Calculations on ZrSiC2 (space group P3m1, no. 156) with DFT (PBEsol) (remark: doubtful) yield a lattice constant c of 11.05 Å.

Calculations on KLiTa2O6 (space group R32, no. 155) with DFT (PBEsol) (remark: doubtful) yield a lattice constant c of 13.71 Å.

Measurements on unstrained TiO2 (rutile, P42/mnm) find a = 4.593, c = 2.961 Å and a density of 4.25 g/cm³ (from X-ray cell). With DFT (PBEsol), we obtain for rutile TiO2 (space group P42/mnm) (+2% uniaxial strain along [100]) a lattice constant c of 2.935 Å, a mass density of 4.252 g cm⁻³, a mean nearest-neighbour distance of 1.944 Å, a distance from titanium to the closest atom in its first coordination shell of 1.944 Å, a longest center-to-vertex distance in the Ti coordination polyhedron of 1.987 Å and a strain averaged over the two transverse directions of -0.772 %.

Calculations on Mg2AsI (space group P3m1, no. 156) (-2.25% equibiaxial strain in (10-10)) with DFT (PBEsol) yield a lattice constant c of 7.019 Å, a mass density of 4.074 g cm⁻³, a mean nearest-neighbour distance of 2.656 Å, a distance from iodine to the closest atom in its first coordination shell of 2.777 Å, a longest center-to-vertex distance in the I coordination polyhedron of 3.064 Å and a (10-10) out-of-plane strain of 1.310 %.

Calculations on Co3Ni4Cu (space group P4mm, no. 99) (uniaxial [100] strain of -1%) with DFT (PBE) yield a lattice constant c of 14.31 Å, a mass density of 8.993 g cm⁻³, a mean nearest-neighbour distance of 2.460 Å, a distance from cobalt to the closest atom in its first coordination shell of 2.445 Å, a longest center-to-vertex distance in the Co coordination polyhedron of 2.573 Å and a strain averaged over the two transverse directions of 0.285 %.

In the lab, unstrained LiCoO2 (α-NaFeO2 type, R-3m) shows a = 2.819, c = 14.069 Å and a density of 5.16 g/cm³. With DFT (PBEsol), we obtain for O3-lithium cobaltate (-0.5% equibiaxial strain in (11-20)) a lattice constant c of 13.73 Å, a mass density of 5.187 g cm⁻³, a mean nearest-neighbour distance of 1.944 Å, a distance from cobalt to the closest atom in its first coordination shell of 1.903 Å, a longest center-to-vertex distance in the Co coordination polyhedron of 1.907 Å and a (11-20) out-of-plane strain of 0.265 %.

Calculations on MgZnSe2 (space group P-4m2, no. 115) (+0.5% equibiaxial strain in (100)) with DFT (PBE) yield a lattice constant c of 5.917 Å, a mass density of 4.049 g cm⁻³, a mean nearest-neighbour distance of 2.525 Å, a distance from selenium to the closest atom in its first coordination shell of 2.503 Å, a longest center-to-vertex distance in the Se coordination polyhedron of 2.588 Å and a (100) out-of-plane strain of -0.385 %.

Calculations on Ti8N5 (space group P-4m2, no. 115) (+0.75% equibiaxial strain in (100)) with DFT (r2SCAN) yield a lattice constant c of 8.658 Å, a mass density of 4.951 g cm⁻³, a mean nearest-neighbour distance of 2.058 Å, a distance from nitrogen to the closest atom in its first coordination shell of 2.012 Å, a longest center-to-vertex distance in the N coordination polyhedron of 2.223 Å and a (100) out-of-plane strain of -0.665 %.

Calculations on SnPbGe2 (space group P-4m2, no. 115) (uniaxial [100] strain of +1.5%) with DFT (PBE) yield a lattice constant c of 6.289 Å, a mass density of 6.127 g cm⁻³, a mean nearest-neighbour distance of 2.731 Å, a distance from tin to the closest atom in its first coordination shell of 2.713 Å, a longest center-to-vertex distance in the Sn coordination polyhedron of 2.725 Å and a strain averaged over the two transverse directions of -0.382 %.

With DFT (PBEsol), we obtain for SmLaSb2Te2 (space group P4mm, no. 99) (-0.75% equibiaxial strain in (100)) a lattice constant c of 9.231 Å, a mass density of 7.532 g cm⁻³, a mean nearest-neighbour distance of 3.136 Å, a distance from lanthanum to the closest atom in its first coordination shell of 3.183 Å, a longest center-to-vertex distance in the La coordination polyhedron of 3.398 Å and a (100) out-of-plane strain of 0.642 %.

In the lab, unstrained KNbO3 (orthorhombic, Amm2) shows a density of 4.617 g/cm³. With DFT (PBE), we obtain for rhombohedral potassium niobium oxide (uniaxial [11-20] strain of +1%) a lattice constant c of 7.059 Å, a mass density of 4.445 g cm⁻³, a mean nearest-neighbour distance of 2.067 Å, a distance from niobium to the closest atom in its first coordination shell of 1.875 Å and a strain averaged over the two transverse directions of -0.326 %.

With PBE+D3(BJ), we obtain for NbTi2MoS8 (space group P-6m2, no. 187) (uniaxial [11-20] strain of +1.6%) a lattice constant c of 23.43 Å, a mass density of 4.117 g cm⁻³, a mean nearest-neighbour distance of 2.423 Å, a distance from niobium to the closest atom in its first coordination shell of 2.452 Å, a longest center-to-vertex distance in the Nb coordination polyhedron of 2.464 Å and a strain averaged over the two transverse directions of -0.406 %.

With DFT (PBEsol), we obtain for Ge2SiN4 (space group R3m, no. 160) (+4.5% equibiaxial strain in (11-20)) a lattice constant c of 14.60 Å, a mass density of 5.381 g cm⁻³, a mean nearest-neighbour distance of 1.914 Å, a distance from germanium to the closest atom in its first coordination shell of 1.906 Å, a longest center-to-vertex distance in the Ge coordination polyhedron of 2.100 Å and a (11-20) out-of-plane strain of -1.415 %.

When unstrained WO3 (P21/c) is measured, the density is 7.27 g/cm³ (X-ray density). When unstrained WO3 (α (tetragonal), P4/nmm) is measured, a = 5.25, c = 3.915 Å (phase stable 720 to 900 C). With DFT (PBEsol), we obtain for WO3 (tungstic oxide) (space group P4/nmm, no. 129) (-0.5% equibiaxial strain in (100)) a lattice constant c of 3.894 Å, a mass density of 6.944 g cm⁻³, a mean nearest-neighbour distance of 1.837 Å, a distance from oxygen to the closest atom in its first coordination shell of 1.774 Å, a longest center-to-vertex distance in the O coordination polyhedron of 1.900 Å and a (100) out-of-plane strain of 0.449 %.

Calculations on rhombohedral rubidium germanium iodide (space group R3m, no. 160) (+3% equibiaxial strain in (10-10)) with DFT (PBEsol) yield a lattice constant c of 10.40 Å, a mass density of 4.372 g cm⁻³ and a (10-10) out-of-plane strain of -1.843 %.

Calculations on GeSiO4 (space group P63) with DFT (PBEsol) (remark: doubtful) yield a lattice constant c of 8.901 Å.